{"formula": "orthorhombic AuCTh₃", "sg": "Cmcm", "xc": "DFT (r2SCAN)", "nearest neighbours (Th–C) [Å]": 2.57, "nearest neighbours (Th–Au) [Å]": 3.15}
{"formula": "Ca2La3", "sg": "R-3m", "xc": "DFT (r2SCAN)", "nearest neighbours (La–La) [Å]": 3.78, "nearest neighbours (Ca–Ca) [Å]": 3.82}
{"formula": "monoclinic C₃Ga₃Mn₄Nb₂", "sg": "C2/c", "xc": "DFT (r2SCAN)", "nearest neighbours (Mn–C) [Å]": 2.03, "nearest neighbours (Nb–C) [Å]": 2.15, "nearest neighbours (Mn–Ga) [Å]": 2.62}
{"formula": "monoclinic B₃Pt₅Rh", "sg": "C2/m", "xc": "DFT (r2SCAN)", "nearest neighbours (Rh–B) [Å]": 2.07, "nearest neighbours (Pt–B) [Å]": 2.11}
{"formula": "tetragonal CoMg₂Ni₂Zn₅", "sg": "P4/mbm", "xc": "DFT (r2SCAN)", "nearest neighbours (Ni–Zn) [Å]": 2.38, "nearest neighbours (Mg–Ni) [Å]": 2.51, "nearest neighbours (Co–Zn) [Å]": 2.62}
{"formula": "Mg4Ag15Al", "sg": "P4/mmm", "xc": "DFT (r2SCAN)", "nearest neighbours (Ag–Ag) [Å]": 2.85, "nearest neighbours (Ag–Al) [Å]": 2.85, "nearest neighbours (Mg–Ag) [Å]": 2.90}
{"formula": "orthorhombic Fe₅Sb₂", "sg": "Ibam", "xc": "DFT (r2SCAN)", "nearest neighbours (Fe–Fe) [Å]": 2.45, "nearest neighbours (Fe–Sb) [Å]": 2.63}
{"formula": "monoclinic C₃Si₃Ta₂V₄", "sg": "C2/c", "xc": "DFT (r2SCAN)", "nearest neighbours (V–C) [Å]": 2.03, "nearest neighbours (Ta–C) [Å]": 2.17, "nearest neighbours (V–Si) [Å]": 2.54}